We ran WC on Br1 Cd2 Cl1 Cs2 F4 (space group I4mm) and found that its volume per atom is 25.3 Å3/atom. We ran DFT-PBEsol on monocalcium gallate (space group Fd-3m) and found that its hole effective mass (harmonic mean over directions) is 3.445 mₑ, its modulus of rigidity (Hill average) is 40.83 GPa, its E_VRH is 112.7 GPa, its second-order elastic constant C11 is 178.6 GPa, its second-order elastic constant C12 is 146.8 GPa and its second-order elastic constant C44 is 75.25 GPa. When ordered Cs0.5Rb0.5LuO2 (space group P-6m2) is calculated with AM05, the volume per atom is 16.8 Å3/atom. We ran DFT (r2SCAN) on Ge2 O6 Sn1 (space group Ima2) and found that its average electron effective mass is 0.34 mₑ.